First-principles data

With HSE03, we obtain for intermetallic Sc2Co3Ga in R-3m, rhombohedral (P = 10 GPa) a lowest ω_opt(Γ) (< 0 if imaginary) of 112.2 1/cm.
With PET-MAD-S 1.6 (machine-learned potential), we obtain for ZrIn3 in I4/mmm (+2.4% biaxial strain in the (001) plane, other dimensions held) (remark: without LO-TO splitting) a highest phonon wavenumber at q = 0 (without LO–TO splitting) of 165 1/cm.
With DFT-PBEsol, we obtain for CaOs2Al3 in P4/mmm a B0 of 120 GPa.
Calculations on Sn3Ge8Pb in P3m1, trigonal with HISS yield a volume per atom of 26.7 Å³/atom.
With TASK, we obtain for strontium scandium titanium oxide (SrSc2TiO6) in P-3m1, trigonal a calculated minimum direct energy gap of 2.584 eV.
With DFT-PBEsol, we obtain for copper indium aluminum oxide (Cu2InAlO4) in P2/m, monoclinic a S-wave velocity of the polycrystalline material of 3.061 km s⁻¹ and a ΘD (elastic) of 450.5 K.
Calculations on Hf2SnGeO8 in I-4m2, tetragonal with DFT-PBEsol yield an electron band mass of 0.41 mₑ.
Calculations on intermetallic Mn2FeNi in Pmm2, orthorhombic (P = 4 GPa) with hybrid DFT (HSE06) yield a density of states within about 0.2 eV of the Fermi energy of 0.526 states/eV per atom and a ⟨vF⟩ of 4.055 10⁵ m/s.
Calculations on BaCdCuAs2 in I-4m2 with DFT (r2SCAN) yield a calculated electronic band gap of 0.00 eV.
With DD-RSH-CAM, we obtain for barium platinum selenide (Ba2PtSe) in P4/mmm, tetragonal a calculated electronic band gap of 1.80 eV.
With mBJ, we obtain for Ag2CdSiSeTe3 in Cm, monoclinic (biaxially strained by -3.6% in the (100) plane, cell otherwise fixed) a calculated electronic band gap of 1.16 eV.
With rev-vdW-DF2, we obtain for orthorhombic RuB2 a density of states within about 0.2 eV of the Fermi energy of 0.223 states/eV per atom.